Relaxed structures from a DFT study of these cases:
- interstitial C in Pd2Si (P-62m)
- a neutral Pd vacancy in Pd2Si (P-62m); the lowest of the inequivalent Pd sites
- C trapped at a vacancy of Pd in Pd2Si (P-62m); the lowest of the inequivalent Pd sites
- a neutral Si vacancy in Pd2Si (P-62m); the lowest of the inequivalent Si sites
- C trapped at a vacancy of Si in Pd2Si (P-62m); the lowest of the inequivalent Si sites
- C migration by the interstitial mechanism in Pd2Si (P-62m)

They can include metastable forms, forms that only their symmetry keeps from distorting, and reference structures, such as a clean host or a free molecule. Many lattices were held, and may come from another functional. Learned potentials proposed many of the starting structures, and made any amorphous part.

A supercell (1 C, 72 Pd and 35 Si atoms), relaxed in r2SCAN:
108
Lattice="0 -11.2138 0 -9.7114 -5.6069 0 0 0 -14.034" pbc="T T T"
Si -9.71 -13.05 -14.031
Pd -1.703 -11.234 -13.996
Pd -5.643 -9.731 -13.997
Si -3.239 -9.347 -13.992
Si -6.508 -7.487 -14.029
Pd -2.377 -7.075 -14
C -9.705 -9.346 -13.338
Pd -7.838 -13.34 -12.348
Pd -3.941 -11.255 -12.308
Si -6.548 -11.221 -12.318
Pd -1.226 -8.994 -12.307
Pd -4.551 -7.779 -12.306
Si -9.671 -5.668 -12.319
Pd -7.191 -5.72 -12.347
Si -3.206 -5.543 -12.32
Pd -4.379 -3.359 -12.349
Pd -7.812 -9.02 -12.218
Pd -0.671 -5.545 -12.218
Pd -1.225 -2.266 -12.218
Pd -8.829 -15.352 -10.582
Si -6.476 -14.951 -10.555
Pd -5.643 -12.72 -10.584
Pd -1.708 -11.208 -10.576
Pd -5.615 -9.743 -10.574
Si -3.238 -9.348 -10.595
Pd -2.398 -7.093 -10.573
Pd -4.955 -5.573 -10.584
Si -3.244 -13.078 -10.53
Pd -8.196 -11.21 -10.472
Si -6.466 -7.471 -10.531
Si -0.005 -7.485 -10.53
Pd -8.855 -7.099 -10.473
Pd -2.374 -4.124 -10.471
Si -9.71 -9.346 -10.254
Pd -7.731 -13.442 -8.79
Si -6.441 -11.227 -8.785
Pd -3.924 -11.242 -8.814
Si -0.008 -11.18 -8.784
Pd -7.663 -8.984 -8.751
Pd -1.244 -8.986 -8.815
Pd -4.548 -7.801 -8.811
Pd -0.713 -5.684 -8.751
Pd -7.156 -5.577 -8.788
Si -3.268 -5.631 -8.783
Pd -4.534 -3.403 -8.786
Pd -1.327 -2.153 -8.752
Pd -8.844 -15.331 -7.031
Si -3.235 -13.078 -7.022
Pd -5.623 -12.714 -7.031
Pd -8.183 -11.216 -7.032
Pd -1.714 -11.169 -7.02
Pd -5.578 -9.757 -7.017
Si -3.238 -9.347 -7.023
Si -6.473 -7.483 -7.017
Si -0.007 -7.475 -7.018
Pd -8.857 -7.086 -7.03
Pd -2.422 -7.116 -7.019
Pd -4.965 -5.599 -7.028
Pd -2.386 -4.13 -7.031
Si -6.475 -3.739 -7.042
Si 0 -3.737 -6.916
Si -9.692 -16.797 -5.267
Pd -3.93 -11.303 -5.271
Si -6.466 -11.248 -5.267
Pd -7.696 -8.984 -5.296
Pd -1.199 -8.968 -5.271
Pd -4.58 -7.772 -5.272
Pd -0.694 -5.657 -5.294
Si -3.268 -5.598 -5.267
Pd -1.325 -2.175 -5.295
Pd -7.739 -13.43 -5.241
Pd -7.165 -5.589 -5.241
Pd -4.52 -3.401 -5.241
Si -3.243 -13.08 -3.558
Pd -1.711 -11.157 -3.56
Pd -5.571 -9.766 -3.564
Si -6.471 -7.475 -3.57
Si -0.003 -7.481 -3.564
Pd -2.436 -7.117 -3.561
Pd -8.182 -11.169 -3.536
Si -3.239 -9.346 -3.544
Pd -8.899 -7.108 -3.54
Pd -2.347 -4.154 -3.536
Si -6.475 -3.738 -3.47
Pd -8.831 -15.335 -3.431
Pd -5.631 -12.722 -3.43
Pd -4.967 -5.587 -3.436
Si -0.001 -3.738 -3.284
Pd -7.564 -8.894 -1.865
Pd -0.685 -5.824 -1.864
Pd -1.458 -2.107 -1.864
Pd -7.859 -13.291 -1.684
Si -6.507 -11.156 -1.732
Pd -3.915 -11.158 -1.732
Pd -1.318 -9.017 -1.736
Pd -4.489 -7.848 -1.738
Pd -7.221 -5.766 -1.689
Si -3.176 -5.609 -1.733
Pd -4.344 -3.371 -1.686
Si -0.034 -0.057 -1.733
Si -6.476 -14.951 -0.119
Pd -8.842 -15.359 -0.028
Pd -5.642 -12.702 -0.026
Pd -8.39 -10.943 -0.034
Pd -8.99 -7.396 -0.035
Pd -4.942 -5.584 -0.025
Pd -2.046 -4.091 -0.038
Si -3.209 -1.89 -0.001

A supercell (1 C, 72 Pd and 35 Si atoms), relaxed in r2SCAN:
108
Lattice="0 -11.2138 0 -9.7114 -5.6069 0 0 0 -14.034" pbc="T T T"
Pd -5.615 -12.716 -14.028
Pd -8.209 -11.218 -14.031
Pd -5.612 -9.718 -14.024
Si -6.486 -7.466 -14.031
Pd -2.384 -7.073 -14.001
Pd -4.937 -5.602 -14
Pd -2.386 -4.127 -14.022
Si -9.708 -16.809 -12.334
Pd -7.782 -13.47 -12.349
Si -6.481 -11.217 -12.308
Pd -3.884 -11.217 -12.337
Pd -7.776 -8.972 -12.339
Pd -1.241 -9.031 -12.333
Pd -4.51 -7.818 -12.264
Pd -7.205 -5.583 -12.333
Si -3.231 -5.593 -12.259
Pd -0.688 -5.577 -12.261
Pd -4.491 -3.384 -12.26
Pd -1.258 -2.176 -12.319
Pd -5.629 -12.69 -10.553
Pd -8.18 -11.217 -10.552
Pd -5.625 -9.738 -10.55
Pd -8.858 -15.338 -10.529
Si -6.482 -14.948 -10.532
Si -9.708 -13.085 -10.532
Si -3.239 -13.074 -10.532
Pd -1.712 -11.21 -10.541
Si -3.238 -9.351 -10.527
Si -9.706 -9.339 -10.534
Si -6.483 -7.478 -10.532
Pd -8.855 -7.085 -10.543
Pd -2.373 -7.105 -10.53
Pd -4.971 -5.608 -10.532
Pd -2.374 -4.107 -10.509
Pd -7.749 -13.414 -8.77
Si -6.478 -11.215 -8.77
Pd -3.933 -11.216 -8.771
Pd -7.752 -9.01 -8.771
Pd -1.269 -9.015 -8.77
Pd -4.516 -7.818 -8.771
Pd -7.175 -5.607 -8.771
Si -3.244 -5.611 -8.77
Pd -0.68 -5.616 -8.77
Pd -4.53 -3.396 -8.771
Pd -1.265 -2.19 -8.77
Si -0.003 -0.002 -8.77
Pd -8.858 -15.339 -7.012
Si -6.482 -14.948 -7.008
Si -9.707 -13.085 -7.008
Si -3.24 -13.073 -7.008
Pd -5.629 -12.69 -6.989
Pd -8.18 -11.216 -6.989
Pd -1.713 -11.21 -7
Pd -5.625 -9.738 -6.992
Si -3.238 -9.351 -7.013
Si -9.706 -9.339 -7.008
Si -6.483 -7.478 -7.01
Pd -8.855 -7.085 -6.999
Pd -2.373 -7.106 -7.01
Pd -4.971 -5.608 -7.009
Pd -2.374 -4.106 -7.031
Pd -4.513 -7.818 -5.277
Si -3.231 -5.593 -5.281
Pd -0.688 -5.58 -5.28
Pd -4.496 -3.386 -5.281
Si -9.708 -16.809 -5.206
Pd -7.781 -13.47 -5.193
Si -6.48 -11.216 -5.233
Pd -3.886 -11.216 -5.205
Pd -7.774 -8.97 -5.202
Pd -1.241 -9.03 -5.208
Pd -7.205 -5.585 -5.209
Pd -1.257 -2.176 -5.221
Si -3.228 -13.074 -3.495
Pd -5.615 -12.716 -3.513
Pd -8.208 -11.217 -3.51
Pd -5.612 -9.717 -3.515
Si -3.225 -9.35 -3.505
Si -6.488 -7.466 -3.505
Si -0.003 -7.507 -3.464
Pd -2.385 -7.074 -3.54
Pd -4.938 -5.603 -3.541
Pd -2.387 -4.127 -3.521
Si -6.504 -3.755 -3.465
Si -0.001 -3.723 -3.493
Pd -8.899 -15.409 -3.299
Pd -1.654 -11.22 -3.346
Pd -8.892 -7.038 -3.344
Pd -7.731 -13.393 -1.754
Si -6.474 -11.21 -1.753
Pd -3.958 -11.205 -1.752
Pd -7.724 -9.026 -1.752
Pd -1.389 -8.94 -1.754
Pd -4.507 -7.804 -1.753
Pd -7.052 -5.665 -1.754
Si -3.244 -5.612 -1.754
Pd -0.704 -5.609 -1.754
Pd -4.513 -3.413 -1.754
Pd -1.314 -2.274 -1.754
C -0.05 -0.092 -1.753
Pd -8.9 -15.41 -0.21
Pd -1.652 -11.22 -0.162
Pd -8.892 -7.037 -0.161
Si -3.227 -13.074 -0.014
Si -3.224 -9.35 -0.002
Si -0.003 -7.508 -0.044
Si -6.504 -3.754 -0.039
Si -0.002 -3.722 -0.014
